DFT results

rMS-RPBEl predicts that Mg4SnSiO8 [F-43m] has an electron effective mass of 0.33 m_0.
AK13 predicts that RbLiI2 [Immm] has an electron effective mass of 0.69 m_0.
r²SCAN predicts that InAl2P2Sb [Cm] (remark: doubtful) has an electron effective mass of 0.35 m_0.
rSCAN gives Rb2AuI [Fm-3m] an electron effective mass of 0.49 m_0.
r²SCAN predicts that Cs3TaS2Po2 [Fmm2] has an electron effective mass of 1.00 m_0.
PBEsol predicts that Ca4Nb2Se9 [P63/m] has an electron effective mass of 0.56 m_0.
rMS-RPBEl gives Li2YBiTe4 [P2/m] (remark: doubtful) an electron effective mass of 0.26 m_0.
rSCAN predicts that Sr3CaS2O2 [P4/mmm] has an electron effective mass of 0.43 m_0.
MGGAC gives ZrTiGeS6 [P3m1] an electron effective mass of 0.59 m_0.
LDA gives Mg4ZnS4Se [R3m] an electron effective mass of 0.20 m_0.
r2SCAN+D3(BJ) gives CaN2Cl2 [C2/m] (remark: doubtful: two programs disagree under rVV10) an electron effective mass of 1.73 m_0.
PBEsol gives SrBi2HfO6 [R3] an electron effective mass of 0.90 m_0.